DFT results

| Compound | Symmetry | Theory | Remark | Formation energy [eV per atom] |
|---|---|---|---|---|
| Ca3VO4 | P2/c | r2SCAN | - | -2.94 |
| CuVN2 | R-3m | r2SCAN+D3(BJ)-ATM | - | -0.27 |
| Ag3BiS4 | I-42m | PBEsol | - | -0.05 |
| Ir2RhNi | I-4m2 | HSE06 | - | 0.05 |
| SnZnS2 | R3m | rev-vdW-DF2 | - | -0.56 |
| AgCu2SbO4 | I-42m | PBEsol | doubtful | -0.57 |
| AgGaI4 | I-4 | LDA | doubtful: it includes the strain energy of another functional's geometry | -0.70 |
| NiAu | P4/nmm | HSE06 | doubtful: the cell isn't fully relaxed | 0.04 |
| MgZn2F6 | P-31m | PBEsol | - | -2.68 |
| La2GeMoO8 | I-4 | vdW-DF-cx | - | -2.80 |
| Sr2Pd2SbAs | C2/m | HSE06 | - | -1.08 |
| Sc4In2GaN7 | R3m | r2SCAN+D3(BJ)-ATM | - | -1.28 |
| MgTa2O6 | C2/m | r2SCAN | - | -3.05 |
| Mg3RhAg2 | P4/mmm | vdW-DF | - | -0.38 |
| MgCdSe2 | P1 | rev-vdW-DF2 | doubtful: it includes the strain energy of another functional's geometry | -0.87 |
| Ga3AlAs4 | Pm | LAK | doubtful: it includes the strain energy of another functional's geometry | -0.49 |